[r²SCAN + SOC] AlH5 [P2/m, #10]: valence-band spin splitting Δ_v = 0.00 meV, k-linear spin-splitting coefficient of the valence band = 0.00 eV Å, SOC-induced conduction-band spin splitting = 0.00 meV, spin-splitting parameter α of the conduction band = 0.00 eV Å
[r²SCAN + SOC] C11H10AgN3O3 [P2/c, #13]: valence-band spin splitting Δ_v = 0.00 meV, k-linear spin-splitting coefficient of the valence band = 0.00 eV Å, SOC-induced conduction-band spin splitting = 0.00 meV, spin-splitting parameter α of the conduction band = 0.00 eV Å
[r²SCAN + SOC] Ti7LiCs3O16 [P1, #1]: valence-band spin splitting Δ_v = 0.00 meV, SOC-induced conduction-band spin splitting = 18 meV
[r²SCAN + SOC] Au2Sb3Xe2F19 [P-1]: valence-band spin splitting Δ_v = 0.00 meV, k-linear spin-splitting coefficient of the valence band = 0.00 eV Å, SOC-induced conduction-band spin splitting = 0.00 meV, spin-splitting parameter α of the conduction band = 0.00 eV Å
[r²SCAN + SOC] In6SnTe10 [C2]: valence-band spin splitting Δ_v = 61 meV, SOC-induced conduction-band spin splitting = 79 meV
[r²SCAN + SOC] Bi2AcYO6 [R3, #146]: valence-band spin splitting Δ_v = 85 meV, SOC-induced conduction-band spin splitting = 330 meV, spin-splitting parameter α of the conduction band = 1.3 eV Å
[r²SCAN + SOC] HgKBr2Cl [P21/m, #11]: valence-band spin splitting Δ_v = 0.00 meV, k-linear spin-splitting coefficient of the valence band = 0.00 eV Å, SOC-induced conduction-band spin splitting = 0.00 meV, spin-splitting parameter α of the conduction band = 0.00 eV Å
[r²SCAN + SOC] TaLaBa2O6 [P21/c, #14]: valence-band spin splitting Δ_v = 0.00 meV, k-linear spin-splitting coefficient of the valence band = 0.00 eV Å, SOC-induced conduction-band spin splitting = 0.00 meV, spin-splitting parameter α of the conduction band = 0.00 eV Å
[r²SCAN + SOC] silver antimony sulfide [P21/m, #11]: valence-band spin splitting Δ_v = 0.00 meV, k-linear spin-splitting coefficient of the valence band = 0.00 eV Å, SOC-induced conduction-band spin splitting = 0.00 meV, spin-splitting parameter α of the conduction band = 0.00 eV Å
[r²SCAN + SOC] GaFr3F6 [Fm-3m, #225]: valence-band spin splitting Δ_v = 0.00 meV, k-linear spin-splitting coefficient of the valence band = 0.00 eV Å, SOC-induced conduction-band spin splitting = 0.00 meV, spin-splitting parameter α of the conduction band = 0.00 eV Å
[r²SCAN + SOC] NiCs4P2S8 [P-1, #2]: valence-band spin splitting Δ_v = 0.00 meV, k-linear spin-splitting coefficient of the valence band = 0.00 eV Å, SOC-induced conduction-band spin splitting = 0.00 meV, spin-splitting parameter α of the conduction band = 0.00 eV Å
[r²SCAN + SOC] AgScP2Se6 [P-31c]: valence-band spin splitting Δ_v = 0.00 meV, k-linear spin-splitting coefficient of the valence band = 0.00 eV Å, SOC-induced conduction-band spin splitting = 0.00 meV, spin-splitting parameter α of the conduction band = 0.00 eV Å
[r²SCAN + SOC] KAtBr4 [I4/mcm, #140]: valence-band spin splitting Δ_v = 0.00 meV, k-linear spin-splitting coefficient of the valence band = 0.00 eV Å, SOC-induced conduction-band spin splitting = 0.00 meV, spin-splitting parameter α of the conduction band = 0.00 eV Å
[r²SCAN + SOC] thallium carbodiimide [P-1, #2]: valence-band spin splitting Δ_v = 0.00 meV, k-linear spin-splitting coefficient of the valence band = 0.00 eV Å, SOC-induced conduction-band spin splitting = 0.00 meV, spin-splitting parameter α of the conduction band = 0.00 eV Å
[r²SCAN + SOC] cesium hexachlorotantalate [C2/c, #15]: valence-band spin splitting Δ_v = 0.00 meV, k-linear spin-splitting coefficient of the valence band = 0.00 eV Å, SOC-induced conduction-band spin splitting = 0.00 meV, spin-splitting parameter α of the conduction band = 0.00 eV Å
[r²SCAN + SOC] La4O4Te3 [Amm2, #38]: valence-band spin splitting Δ_v = 37 meV, k-linear spin-splitting coefficient of the valence band = 1.2 eV Å, SOC-induced conduction-band spin splitting = 0.00 meV, spin-splitting parameter α of the conduction band = 0.25 eV Å
[r²SCAN + SOC] fluorapatite (calcium fluoride phosphate): valence-band spin splitting Δ_v = 0.00 meV, k-linear spin-splitting coefficient of the valence band = 0.00 eV Å, SOC-induced conduction-band spin splitting = 0.00 meV, spin-splitting parameter α of the conduction band = 0.00 eV Å
[r²SCAN + SOC] PbRb2GeCl6 [P1, #1]: valence-band spin splitting Δ_v = 0.00 meV, k-linear spin-splitting coefficient of the valence band = 0.26 eV Å, SOC-induced conduction-band spin splitting = 14 meV, spin-splitting parameter α of the conduction band = 0.37 eV Å
[r²SCAN + SOC] K2PdN4O12 [P21/c, #14]: valence-band spin splitting Δ_v = 0.00 meV, k-linear spin-splitting coefficient of the valence band = 0.00 eV Å, SOC-induced conduction-band spin splitting = 0.00 meV, spin-splitting parameter α of the conduction band = 0.00 eV Å
[r²SCAN + SOC] USc2Mg3N6 [C2/m, #12]: valence-band spin splitting Δ_v = 0.00 meV, k-linear spin-splitting coefficient of the valence band = 0.00 eV Å, SOC-induced conduction-band spin splitting = 0.00 meV, spin-splitting parameter α of the conduction band = 0.00 eV Å
[r²SCAN + SOC] Cu2CaSrAs2 [P-3m1, #164]: valence-band spin splitting Δ_v = 0.00 meV, k-linear spin-splitting coefficient of the valence band = 0.00 eV Å, SOC-induced conduction-band spin splitting = 0.00 meV, spin-splitting parameter α of the conduction band = 0.00 eV Å
[r²SCAN + SOC] Al2GaLi3O6 [C2/m, #12]: valence-band spin splitting Δ_v = 0.00 meV, k-linear spin-splitting coefficient of the valence band = 0.00 eV Å, SOC-induced conduction-band spin splitting = 0.00 meV, spin-splitting parameter α of the conduction band = 0.00 eV Å
[r²SCAN + SOC] Rb2U3ZrO12 [R-3m]: valence-band spin splitting Δ_v = 0.00 meV, k-linear spin-splitting coefficient of the valence band = 0.00 eV Å, SOC-induced conduction-band spin splitting = 0.00 meV, spin-splitting parameter α of the conduction band = 0.00 eV Å
[r²SCAN + SOC] AlY3Te6 [Cmc21, #36]: valence-band spin splitting Δ_v = 0.00 meV, SOC-induced conduction-band spin splitting = 0.00 meV, spin-splitting parameter α of the conduction band = 0.07 eV Å
[r²SCAN + SOC] C10H8CdCl2I2N2 [P21/c, #14]: valence-band spin splitting Δ_v = 0.00 meV, k-linear spin-splitting coefficient of the valence band = 0.00 eV Å, SOC-induced conduction-band spin splitting = 0.00 meV, spin-splitting parameter α of the conduction band = 0.00 eV Å
[r²SCAN + SOC] KH3P2O6 [P21/c, #14]: valence-band spin splitting Δ_v = 0.00 meV, k-linear spin-splitting coefficient of the valence band = 0.00 eV Å, SOC-induced conduction-band spin splitting = 0.00 meV, spin-splitting parameter α of the conduction band = 0.00 eV Å
[r²SCAN + SOC] Sr3AsN [Pnma]: valence-band spin splitting Δ_v = 0.00 meV, k-linear spin-splitting coefficient of the valence band = 0.00 eV Å, SOC-induced conduction-band spin splitting = 0.00 meV, spin-splitting parameter α of the conduction band = 0.00 eV Å
[r²SCAN + SOC] (C4H8N10)Cl2·2H2O [P-1, #2]: valence-band spin splitting Δ_v = 0.00 meV, k-linear spin-splitting coefficient of the valence band = 0.00 eV Å, SOC-induced conduction-band spin splitting = 0.00 meV, spin-splitting parameter α of the conduction band = 0.00 eV Å
[r²SCAN + SOC] PtS2Cl6 [P-1, #2]: valence-band spin splitting Δ_v = 0.00 meV, k-linear spin-splitting coefficient of the valence band = 0.00 eV Å, SOC-induced conduction-band spin splitting = 0.00 meV, spin-splitting parameter α of the conduction band = 0.00 eV Å
[r²SCAN + SOC] PbSbF7 [P-1, #2]: valence-band spin splitting Δ_v = 0.00 meV, k-linear spin-splitting coefficient of the valence band = 0.00 eV Å, SOC-induced conduction-band spin splitting = 0.00 meV, spin-splitting parameter α of the conduction band = 0.00 eV Å
[r²SCAN + SOC] SrYAgTe3 [P21/m]: valence-band spin splitting Δ_v = 0.00 meV, k-linear spin-splitting coefficient of the valence band = 0.00 eV Å, SOC-induced conduction-band spin splitting = 0.00 meV, spin-splitting parameter α of the conduction band = 0.00 eV Å
[r²SCAN + SOC] GaAg2AsSe4 [I-4, #82]: valence-band spin splitting Δ_v = 76 meV, SOC-induced conduction-band spin splitting = 0.00 meV, spin-splitting parameter α of the conduction band = 0.13 eV Å